Computed values

Calculations on orthorhombic GaMg (Cmmm, #65) with r2SCAN+D3(BJ) (remark: doubtful) yield a ħω_p (directional average) of 8.277 eV and an orientation-averaged ρλ product of 9.932 10⁻¹⁶ Ω m².
Calculations on BeTe (F-43m) (+1% biaxial strain in the (111) plane) with GGA-PBEsol yield a V/N of 22.4 A^3/atom.
With r²SCAN, we obtain for rhombohedral Zn2Cd2S3Te (R3m, #160) a V/N of 24.5 A^3/atom.
Calculations on orthorhombic AlB4N5 (Imm2, #44) (at 12 gigapascals) with MN15 yield a theoretical minimum direct energy gap of 6.465 eV.